Calculated properties

The reaction O-[C3H9Si]* + GaCl3 → O-GaCl2* + [C3H9Si]Cl at a full inhibitor layer of (dimethylamino)trimethylsilane (bound by SiMe3(NMe2) + H* → SiC3H9* + C2H7N; 2.8 per nm²), less one molecule per cell, on amorphous SiO2 surface bearing 4.1 OH groups per nm² (slab cell with a surface area of 1.45 nm²) was studied in r2SCAN+rVV10 (remark: one patch of a glass that a learned potential made; the slab has a lower form), where its reacting Si···Cl separation at the transition state equals 2.64 Å, its reacting Ga···O separation at the transition state equals 1.86 Å, its reacting Si···O separation at the transition state equals 2.37 Å and its reacting Ga···Cl separation at the transition state equals 2.21 Å.

The reaction C3H7O* + H2O → iPrOH + OH* at a full inhibitor layer of isopropanol (bound by iPrOH → C3H7O* + ½ H2; 3.8 per nm²) on clean (0001) surface of ruthenium (slab cell with a surface area of 1.57 nm²) was studied in r2SCAN+rVV10 (remark: this method missed its lab check on layers' densities and losses; a lower path may exist; a structure isn't fully relaxed), where its ΔE_TS (vs. separated reactants) equals 0.00 eV.

The reaction N-H* + HfCl4 → N-HfCl3* + HCl at a full inhibitor layer of aniline (bound by aniline + NH2* → C6H6N* + NH3; 3.8 per nm²), less one molecule per cell, on monoclinic HfO2(001) (aminated, bridging NH2: 3.8 nm⁻², bridging OH: 3.8 nm⁻²) (slab cell with a surface area of 1.06 nm²) was studied in r2SCAN+rVV10 (remark: the slab has a lower form), where its Bader net atomic charge of the reacting N at the saddle point equals -1.56 e, its Bader net atomic charge of the reacting H at the saddle point equals 0.37 e, its Bader net atomic charge of the reacting Hf at the saddle point equals 2.54 e and its Bader net atomic charge of the reacting Cl at the saddle point equals -0.47 e.

The reaction [C4H9S]* + Ru(acac)2(CO)2 → acac* + [C4H9S]Ru(acac)(CO)2 (Ru(acac)2(CO)2 = bis(acetylacetonato)dicarbonylruthenium) at a full inhibitor layer of butanethiol (bound by BuSH → C4H9S* + ½ H2; 6.1 per nm²) on clean (111) surface of copper (supercell area 1.48 nm², p_gas = 10 Pa) was studied in transition-state theory on r2SCAN+rVV10 (remark: not checked against measurements; a structure isn't fully relaxed; a surface atom is drawn up, over an unknown barrier; an inhibitor lifts off the surface, over an unknown barrier; from a constrained structure, not a true saddle; with estimated vibrations), where its base-10 logarithm of the Arrhenius A factor for reaction from the adsorbed precursor state in s⁻¹ at 250 °C equals 12.8 and its log10 k_fwd (k_fwd in s⁻¹, adsorbed reactant) at 250 °C equals -30.3.

Within r2SCAN+rVV10, bis(cyclopentadienyl)nickel adsorbed on clean TiN(100) (slab cell with a surface area of 1.16 nm²) (remark: the adsorbed molecule has a nearly broken bond) is found to have a supercell dipole moment change due to adsorption, positive when the positive end points to the vacuum of -0.63 e Å, a ΔΦ_ads of 0.95 eV, an adsorption-energy ZPE correction of -0.05 eV and a harmonic entropy change of adsorption, ΔS_ads(250 °C, 1 bar) of -170 J/(mol K).

The reaction MoO2Cl2 → MoO2Cl2* (between the inhibitors) at a full inhibitor layer of ethanol (bound by EtOH → C2H5O* + ½ H2; 6.7 per nm²), less one molecule per cell, on clean (110) surface of tungsten (slab cell with a surface area of 1.48 nm²) was studied in r2SCAN+rVV10 (remark: not checked against measurements; other bonds change too; the inhibitors move aside, over an unknown barrier; the reference layer relaxed to a lower form), where its reaction energy to the adsorbed products, relative to the separated reactants equals -4.69 eV.

Within transition-state theory on HSE06-D3(BJ)//r2SCAN+rVV10, H2O adsorbed on a full inhibitor layer of butanoic acid (bound by nPrCOOH + NH2* → C4H7O2* + NH3; 4.3 per nm²) on a-Si3N4 surface bearing 4.3 NH2 groups and 4.3 NH groups per nm² (supercell area 1.16 nm², p_gas = 10 Pa) (remark: r2SCAN+rVV10 missed its lab check on layers' densities and losses; one patch of a glass that a learned potential made; the slab has a lower form) is found to have a log10(equilibrium coverage) of the molecularly adsorbed species at 250 °C, as a fraction of sites and with reactions neglected of -6.0.